First-principles data

compound & symmetry & theory & result \\
\hline
La₂Fe & C2/m & r²SCAN & mean Bader charge (La) 0.62 e; mean Bader charge (Fe) -1.25 e \\
TiV₂O₇ & Pa3̄ & r²SCAN & mean Bader basin volume (Ti) 6.8 Å³; mean Bader basin volume (V) 7.8 Å³; mean Bader basin volume (O) 18.0 Å³ \\
Na₅US₅ & C2/m & HSE & calculated band gap 2.67 eV \\
Au₇Sb & C2/m & r²SCAN & field gradient Vzz (Sb) -6.31 ×10²¹ V/m²; field gradient's asymmetry (Sb) 0.88; quadrupole coupling size (Sb) 82.8 MHz; highest NQR line (Sb) 22.3 MHz \\
Mg₂Pt₃O₈ & C2/m & r²SCAN with spin–orbit coupling & r2SCAN gap with the coupling 1.79 eV \\
YCr₂Si₂ & I4/mmm & r²SCAN & interband ε2 (3 eV) 18; interband ε2 (5 eV) 7.4 \\
Pt₂RhGe & Fmmm & r²SCAN & states at the Fermi level 0.86 per eV per atom \\
LiHgPaCl₆ & P3̄1c & r²SCAN+rVV10 & shear modulus 3.6 GPa; Young's modulus 9.3 GPa; Poisson ratio 0.29; density 3.56 g/cm³; hydrostatic bulk modulus 6.1 GPa; universal anisotropy index 2.3 \\